{"compound": "hydroxylated α-cristobalite SiO₂(101) with 4.9 single silanols per nm²", "system": "etch step (*O)3Si(OH) + H2O(g) + H2O(g) → (*O)2Si(OH)2 + *OH + H2O(g) (H2O breaking the Si-O back bond, with a second H2O as the proton's relay), 1.63 nm² cell", "method": "HSE06-D3(BJ)//r2SCAN+rVV10", "remark": "not checked against measurements; a better way to the gas may need less", "desorption energy of the gaseous reaction product [eV]": 0.34}
{"compound": "ZnInGaO4", "space_group": "R3m", "system": "vanadium (V, which isn't a vacancy) on Ga's site", "method": "DD-RSH-CAM", "remark": "this method missed its lab check", "maximum stable charge state [e]": 2, "lowest stable charge state [e]": 0.00}